1. BaZrN2 in P4/nmm: r2SCAN lowest zone-center optical phonon frequency (negative if imaginary) 78.06 cm-1, average ε∞ 6.764, mean long-wavelength refractive index 2.601
2. Li3Ga in Fm-3m: LDA lowest zone-center optical phonon frequency (negative if imaginary) 214.2 cm-1
3. Ru5Ge in P2/m, +1% uniaxial strain parallel to [010]: r2SCAN lowest zone-center optical phonon frequency (negative if imaginary) 49.05 cm-1
4. MnRhPtGa in F-43m, on the lattice of MnRhPtAl: PET-OMat-S (machine-learned potential) lowest zone-center optical phonon frequency (negative if imaginary) 128.8 cm-1